| Crystal | Space group | System | Theory | Remark | Result |
|---|---|---|---|---|---|
| α-Al2O3 | R-3c | Ca on Al's site next to Zn on Al's site, charge -1, spin 1/2, about C1 symmetry, nucleus: Al with 6 O at 1.82 to 1.97 Å, 1.97 Å from the atom with the most spin | PBEsol on HSE06 geometries | the isotropic part lacks core polarization | isotropic hyperfine parameter a for ²⁷Al -12.8 MHz; ²⁷Al anisotropic hyperfine constant b (A∥ = a + 2b) 0.65 MHz |
| Al diffusion along the Σ7 (321)[-111] symmetric tilt grain boundary in bcc Mo | - | - | DFT (r2SCAN) | this method missed its lab check | energy change on segregation from the lowest-energy site in bulk Mo (negative if energetically favourable) -0.40 eV |
| reaction CoCp(CO)2(g) + 2/3 Si3H8(g) → CoSi2(s) + CpH(g) + 2 CO(g) + 13/6 H2(g) | - | - | optB88-vdW//rev-vdW-DF2 | this method missed its lab check, putting depositions too far uphill | reaction energy without zero-point or thermal corrections 0.07 eV; ΔG$_{rxn}$ (200 °C, each gas at 1 bar) -2.03 eV; ΔG$_{rxn}$ (300 °C, each gas at 1 bar) -2.43 eV; ΔG$_{rxn}$ (400 °C, each gas at 1 bar) -2.83 eV |
| 2H-MoSe2 | P63/mmc | Cd on Mo's site | hybrid DFT (HSE06) | - | (0/−) acceptor level above the valence band 0.21 eV; (0/−) acceptor level below the conduction band 1.20 eV |
| van der Waals heterostructure of monolayer PtS$_{2}$ on polar monolayer Ga$_{2}$S$_{3}$ (α-In$_{2}$Se$_{3}$ structure) | - | commensurate 1×1 on 1×1 cell with the polar layer strained, its dipole moment away from PtS$_{2}$, contact on its octahedrally coordinated side | rev-vdW-DF2 | not checked against measurements; this method probably binds layers somewhat too strongly | interlayer BE 18.96 meV/Å² |
| tetragonal Al$_{2}$Cu | I4/mcm | Mn_Cu-O_i pair, θ structure, 96-site cell, d = 5.69 Å, no host atom neighbouring both, O with 4 Al neighbours | PBEsol on rescaled r2SCAN geometries | not checked against measurements; the functionals find different magnetic states | E$_{b}$ (positive if bound) -0.014 eV |
| adsorbate-free GaN(10$\bar{1}$0) | - | ordered monolayer of the alcohol C18H38O (R-OH → RO* + H*, R = octadecyl, H* on a surface anion), 4.06 × 10¹⁴ molecules/cm², 2 per cell | r2SCAN+rVV10 on rev-vdW-DF2 geometries | not checked against measurements | reaction energy per molecule relative to the uncoated surface and gas-phase molecules (negative = favorable) -4.12 eV |
| gaseous Mo(NtBu)Br | - | name: bromo(tert-butylimido)molybdenum | G0W0@ωB97X-D3(BJ)//ωB97X-D3(BJ) | not checked against measurements | ionisation energy of occupied level 19, counted from the highest, degenerate levels grouped 23.1 eV; ionisation energy of occupied level 20, counted from the highest, degenerate levels grouped 27.1 eV |
| cubic ordered AlSb$_{0.75}$As$_{0.25}$ | P$\bar{4}$3m | substitutional tellurium on the antimony site, ordered phase of the alloy, optimal growth conditions for incorporation, chemical potentials of -0.88 eV (Te) and -0.48 eV (Sb) relative to their elemental references | r2SCAN+rVV10 with HSE06 band edges | not checked against measurements | formation energy at the VBM for charge state +1 -0.59 eV; formation energy at the VBM for charge state -1 2.98 eV; formation energy for E$_{F}$ in the middle of the band gap 0.12 eV |
| a free-standing (101) film of 6 cation layers cut from tetragonal (P42/nmc) ZrO2 | - | indexed on a 3.6 × 3.6 × 5.2 Å cell, bare, doped with 1 N for O and 1 F for O per 45 Å² cell, dopants in the outermost cation layer | r2SCAN+rVV10 | not checked against measurements | d$_{min}$(N–F) 4.30 Å; mean per-bond change in bond vector at large distances from the dopants 0.01 Å |
| bare AlN(10-10) | - | surface N atom (bonded to 3 Al, and to Hf of the adsorbate; level with the adsorbate-free surface's top heavy atom) beside intact adsorbed Hf(NEtMe)4, coverage 0.59 per nm² | PBEsol ΔSCF on r2SCAN+rVV10 geometries | its lab check passed, but had no case like this; partly dissociated, with a bond stretched by over 18%; at best metastable, as a reacted form is lower | BE(N 1s) relative to E$_{vac}$ of the surface prior to adsorption (single-line experimental calibration) 401.11 eV; N 1s binding energy shift relative to the substrate peak -0.25 eV |
| amorphous Ga2O3 | - | O atom (bonded to 3 Ga; 2.90 Å from the defect) at interstitial H (charge -1; as a hydroxyl; nearest metals Ga at 2.5 Å, Ga at 2.5 Å, Ga at 2.7 Å, Ga at 3.2 Å and Ga at 3.2 Å) | LAK on r2SCAN geometries | such values missed their lab check; a learned potential made the glass; metals trap two of the electrons | nuclear quadrupole coupling constant C_Q of ¹⁷O 5.37 MHz |
| reaction Ru(cymene)(tmm)* → Ru(cyclo[C(CH(CH3)2)CHCHC(CH2)CHCH])(tmm)* + H* on Ru(0001) precovered with 3.8 NH per nm² | - | 1.59 nm² cell, cymene: p-cymene, tmm: trimethylenemethane | harmonic transition-state theory on r2SCAN+rVV10//rev-vdW-DF2 | the same calculation in rev-vdW-DF2 missed its lab check on clean surfaces' barriers; any barrier to entering the layer is left out; may be too fast, as any rise to the separated fragments isn't counted | log10 γ (reaction probability per gas-phase collision with the surface, no blocking by the layer, 300 °C) 0.0 |
| cubic Cu | Fm$\bar{3}$m | free-standing (100) slab, 1.07 nm thick,, 6-atomic-layer slab, ordered Cl adsorption on the top side at a coverage of 7.8 × 10¹⁴ atoms/cm², conduction along [011] at 300 K | DFT (r2SCAN) | not checked against measurements | Sharvin conductance per unit width with E$_{F}$ shifted by -0.2 eV 11.9 G₀/nm; Sharvin conductance per unit width with E$_{F}$ shifted by -0.1 eV 10.3 G₀/nm; Sharvin conductance per unit width with E$_{F}$ shifted by +0.1 eV 10.3 G₀/nm; Sharvin conductance per unit width with E$_{F}$ shifted by +0.2 eV 12.6 G₀/nm |
| 4H-SiC(000-1), with one H on each top C atom, after replacing 12.2 H per nm² by I | - | 0.98 nm² cell | r2SCAN+rVV10 | a rebuilt layer, which a real surface needn't reach; from a provisional projection; on the hexagonally stacked one of this polytype's two terraces | initial-state average ICOHP of the back bonds to Si left unbroken, for surface C that gains 1 added I neighbours -7.20 eV; mean ICOHP of the intact C–Si back bonds after modification, for surface C bonded to 1 added I -7.07 eV |
| aqueous oxidation of the Si-Si bond of SiF-Si at a corner of a ten-atom cage cut from silicon and capped with H, as on a (111) face (a cluster model of silicon) by peracetic acid with HF | - | nonconcerted oxidation, 3 additional explicit H₂O, 1 M preformed etchant complex | ωB97M-V/SMD//B3LYP-D4 | this method missed its lab check | ΔE‡_elec(gas) contribution to ΔG‡ (25 °C) 32.6 kJ/mol; implicit solvation term in ΔG‡ (25 °C) -3.8 kJ/mol; zero-point correction to the Gibbs free energy barrier at 25 °C -1.4 kJ/mol; thermal enthalpy correction to ΔG‡ (excluding ZPE) at 25 °C -0.5 kJ/mol; −TΔ‡S (25 °C) 58.8 kJ/mol |
| rock-salt SY | Fm$\bar{3}$m | - | PBEsol + Boltzmann transport | the same calculation in r2SCAN missed its lab check | phonon-limited electrical resistivity at 295 K 18.4 uOhm cm; phonon-limited electrical resistivity at 373 K 23.6 uOhm cm |
| gaseous MoCp2H2 | - | name: bis(cyclopentadienyl)dihydridomolybdenum | binary-encounter-Bethe (BEB) theory on G0W0 levels//ωB97X-D3(BJ) | not checked against measurements | total electron-impact ionization cross section at 50 eV 31.5 Å²; total electron-impact ionization cross section at 70 eV 32.6 Å²; total electron-impact ionization cross section at 100 eV 31.2 Å²; total electron-impact ionization cross section at 200 eV 24.3 Å²; total electron-impact ionization cross section at 500 eV 14.1 Å²; total electron-impact ionization cross section at 1000 eV 8.47 Å² |
| bare θ-TaN(0001), ending in Ta | - | ordered monolayer of the amine C10H6F17N (R-NH2 → RNH2*, R = 1H,1H,2H,2H-perfluorodecyl), 2.69 molecules per nm², 1 per cell | r2SCAN+rVV10 on rev-vdW-DF2 geometries | not checked against measurements; the uncoated surface has a lower, rebuilt form | reaction energy per molecule relative to the uncoated surface and gas-phase molecules (negative = favorable) -2.15 eV |
| an S vacancy with added NH near the interface of amorphous SiO2 on monolayer MoS2 | - | 1.5 Å into the monolayer MoS2 from interface 1 | HISS | one site in one model; a nearby site is lower; a lower state of another sort isn't counted; includes a wider rearrangement of the stack; not checked against measurements | binding energy (positive if bound) relative to a free NH radical (Fermi level at the CBM of monolayer MoS2) 5.18 eV |
| cleavage of the In–O bond of In(OH)$_{2}$(H$_{2}$O)–OSi(OH)$_{3}$, a molecular model of indium silicate, by HF together with H$_{3}$O⁺ in water | - | explicit solvation by 3 extra waters, 1 molar etchant in preassociated form, bond from metal to entering group formed first | B3LYP-D4/C-PCM | this method missed its lab check; the metal has fewer neighbors than in many solids, so may react far more easily than its film; the metal may hold too few waters; ωB97M-V's barriers on metals are below measured ones; forms with a further bridge, which can be much lower, were left out | free energy difference at 25 °C between the two points that fix the ωB97M-V barrier (upper minus lower) 49.6 kJ/mol |
| reaction Ir(hfac)(CO)2(g) + 5/3 O3(g) → Ir(s) + 5/2 CF2O(g) + 2 CO2(g) + 5/2 CO(g) + HF(g) | - | hfac: hexafluoroacetylacetonate | ωB97M-V with measured sublimation enthalpies | this method missed its lab check | enthalpy of reaction at 298 K -13.05 eV |
| interstitially incorporated Na in amorphous W$_{64}$B$_{20}$N$_{16}$ | - | seeded in the largest open-volume sites and relaxed, site-averaged | RPBE on r2SCAN geometries | the same calculation in r2SCAN missed its lab check; a learned potential made the glass; single hops understate the barrier to diffusion | lowest single-hop migration barrier 1.51 eV; E$_{sol}$ at the TS of the minimum-barrier hop (vs. bulk Na) 4.30 eV |
| a-SiO$_{2}$ (4.1 OH/nm²) | - | reaction O-H* + O-BF2* → (O)2BF* + HF (later ligand exchange; following O-H* + BF3 → O-BF2* + HF; the grafted B is bonded to one O and one OH of the surface), calculated in a cell of 1.45 square nanometers | r2SCAN+rVV10 | one patch of a glass that a learned potential made | slab HOMO energy vs. vacuum after reaction (any gas-phase product removed) -8.13 eV; energy of the slab's lowest unoccupied state relative to the vacuum level after reaction and removal of any gas-phase product -1.77 eV; change in outward dipole moment per cell from the pre-reaction to the post-reaction surface (any gaseous product removed) 0.68 e Å |